First-principles data

Al4GaN3O3 in Pmm2 | MS0 | energy of mixing ΔE_mix (reference states: Al5N3O3 and Ga5N3O3, both in space group Pmm2): -40.91 meV per atom